Calculated properties

clean (110) surface of molybdenum, reaction MoCl5 → MoCl5* (between the inhibitors) at a full inhibitor layer of butylamine (bound by BuNH2 → C4H10N* + ½ H2; 5.9 per nm²), 1.54 nm² supercell by rev-vdW-DF2//r²SCAN+rVV10 (remark: not checked against measurements; the inhibitors move aside, over an unknown barrier) -> reaction energy from the separated reactants to the adsorbed products -2.98 eV
CH3CO(ads) → CH3C(ads) + O(ads) on the Ru(10-15) surface by optB88-vdW//rev-vdW-DF2 (remark: not checked against measurements) -> reaction energy at infinite separation of the adsorbed species -0.87 eV